DFT results

Formula & Space group & Case & experiment & Method & Result \\
\hline
Ti2CAs & R-3m & - & - & r2SCAN meta-GGA & basal-plane resistivity due to electron-phonon scattering at 300 K 30.03 micro-ohm cm; c-axis resistivity due to electron-phonon scattering at 300 K 246.0 micro-ohm cm; electron-phonon coupling constant λ 0.670; electron MFP at 300 K 3.086 nm \\
FeNiCu2 & I-4m2 & - & - & WC & density of states within about 0.2 eV of the Fermi energy 0.889 states/eV per atom; average vF 2.580 10⁵ m/s; electron spin polarization in an energy window around EF -64.18 %; largest local magnetic moment (spin contribution) 2.765 μ_B \\
La2CuGe & Fm-3m & - & - & SevenNet-l3i5 (machine-learned potential) & polycrystalline P-wave velocity 3.477 km/s; polycrystalline shear wave velocity 1.557 km/s; Debye temperature (elastic) 177.7 K \\
BaGeAs2O8 & C2/m & (001) biaxial strain, ε = -1% & - & DFT (PBEsol) & calculated minimum direct energy gap 3.110 eV \\
LaSAt & C2/m & - & - & r2SCAN+D3(BJ) & unit-cell parameter a 8.201 angstrom; b lattice parameter 4.734 angstrom; lattice parameter c 11.61 angstrom; ρ 5.777 g/cc; avg. NN distance rNN 3.045 angstrom; S–neighbour distance averaged over the 4 closest atoms 2.847 angstrom \\
YCu3P & I4mm & using the YRh3P cell parameters & - & HSE06 hybrid DFT & calculated electronic band gap 0.00 eV \\
TaNbNi & Fmmm & - & - & r2SCAN meta-GGA & electron-phonon coupling constant λ 0.690; electron MFP at 300 K 2.193 nm \\
scheelite-type YVO4 & - & -1% [001] uniaxial strain & unstrained YVO4 (I41/amd): optical gap 4.0 eV (approximate absorption edge) & TASK & calculated electronic band gap 3.53 eV \\
Ta3Nb5AlGaGe2 & P1 & - & - & PET-MAD-S 1.6 (machine-learned potential) & polycrystalline shear modulus in the Voigt-Reuss-Hill approximation 99.26 GPa; modulus of elasticity (Hill average) 249.0 GPa; highest phonon frequency at q = 0 for the cell used in the calculation 408.5 cm^-1; enthalpy of mixing ΔH_mix from the P422 end members Ta8AlGaGe2 and Nb8AlGaGe2 0.303 meV atom⁻¹; Poisson's ratio (Voigt–Reuss–Hill average) 0.254; polycrystalline P-wave velocity 5.433 km/s \\
cubic antiperovskite Sr3GeO & - & - & - & HSE06 hybrid DFT & calculated electronic band gap 0.26 eV \\
NaAg4Br5 & I4/mmm & +0.8% biaxial strain in the (001) plane & - & r2SCAN meta-GGA & mean atomic volume 24.7 Å³ per atom \\
Mg2Zn3S4Te & R3m & (0001) biaxial strain, ε = +1.5% & - & r2SCAN meta-GGA & lowest Γ-point phonon frequency excluding acoustic modes (imaginary reported as negative) 32.12 cm^-1 \\